{"compound": "O incorporated at one Si lattice site in the uppermost plane of the Si-terminated (111) facet of C54 TiSi2", "system": "indexed with a < b < c, O off-site after relaxation", "method": "rev-vdW-DF2", "remark": "the clean surface is partly reconstructed", "height of O relative to the top atomic plane of the clean surface [angstrom]": -0.08, "O displacement from the ideal lattice site [angstrom]": 2.36, "shortest O–Si distance [angstrom]": 1.71, "shortest O–Ti distance [angstrom]": 1.97, "Bader charge on O [e]": -1.41, "largest host-lattice atomic displacement u_max [angstrom]": 0.27}
{"compound": "O in place of one Ti atom 1.3 Å below the Al-terminated γ-TiAl(110) surface", "system": "indices of the four-atom cell, O relaxes off the site", "method": "rev-vdW-DF2", "height of O relative to the top atomic plane of the clean surface [angstrom]": 0.01, "O displacement from the ideal lattice site [angstrom]": 1.91, "shortest O–Al distance [angstrom]": 1.84, "shortest O–Ti distance [angstrom]": 1.98, "Bader charge on O [e]": -1.58, "largest host-lattice atomic displacement u_max [angstrom]": 0.32}